* tetragonal PdRuSi₂Y (space group I4̄m2): r²SCAN density of states within about 0.4 eV of the Fermi level 0.417 states/eV per atom
* NbCo4Ag (space group F-43m), neutral Co-on-Ag antisite, 24-atom cell, from the pure elements: GGA-PBEsol formation energy -0.3 eV
* orthorhombic La₂Pd₂Pt (space group Immm): r²SCAN volume 23 Å³/atom
* trigonal In₃Pt₂ (space group P3̄m1), (0001) surface plane, 16.6 Å film: GGA-PBEsol density of states within about 0.2 eV of the Fermi level 0.250 states/eV per atom
* tetragonal AtPZn₂ (space group I4̄2d), (110) surface plane, 4.2 Å film: HSE calculated smallest direct gap 3.158 eV
* Hf3TaNb3C7 (space group Cm): r²SCAN lattice constant a 5.563 Å, lattice constant b 3.212 Å, lattice constant c 18.46 Å
* orthorhombic Ir₂La₅Sb (space group Fmmm), neutral V_La (3-fold site), 32-atom cell, from the pure elements: r²SCAN+D3(BJ)-ATM formation energy 1.8 eV
* rhombohedral Ca₄GePt₄Si₃ (space group R3): LDA calculated band gap 0.0 eV